Computed values

Within r2SCAN+rVV10, anatase TiO2 with 3 Zr for Ti in 8 formula units (one quasi-random cell, stress-free, space group P2) (remark: not checked against measurements) is found to have a min(a, b, c) of 3.858 Å, a length of the intermediate cell axis of 3.858 Å, a longest unit-cell edge of 10.015 Å, a V_cell/Z of 37.26 Å^3 and a maximum atomic offset with respect to the ideal structure of 0.14 Å. polar orthorhombic (Pca21) Hf0.5Zr0.5O2 with Mg on 3.12% of the cation sites and compensating vacancies on 1.56% of the O sites ((111) film at 0% biaxial strain, one quasi-random Zr16Hf15MgO63 cell, uniform polarization reversal through the tetragonal structure) was studied in PBEsol (remark: not checked against measurements), where its polarization reversal barrier equals 46.4 meV per formula unit, its total energy change on polarization reversal with the dopant configuration frozen equals 9.5 meV per formula unit and its ferroelectric polarization P_s along c, half of the total reversal 2P_s equals 50.1 μC/cm². gaseous SiF(OMe) (name: fluoro(methoxo)silicon) was studied in PBE0-D3(BJ)//ωB97X-D3(BJ) (remark: not checked against measurements), where its IE_v equals 10.02 eV and its AIE equals 9.38 eV. Within rev-vdW-DF2, a (311)-oriented surface of nickel disilicide (NiSi₂) in Fm3̄m (outer planes as cut: Ni/Si/Si/Ni at depths of 0.0/0.4/1.2/1.6 Å) (remark: not checked against measurements; in this method the crystal is unstable against its neighbouring phases) is found to have a specific surface energy (at mid-range chemical potentials) of 1.79 J/m², a specific surface energy (Si-poor limit) of 1.79 J/m² and a specific surface energy (Si-rich limit) of 1.78 J/m².